GLLB-SC run on trigonal Cd₂ZnCl₆ in P3̄m1, uniaxial [112̄0] strain of +3% (remark: doubtful) finished: directional harmonic mean hole mass ⟨1/mh*⟩⁻¹ = 1.471 m0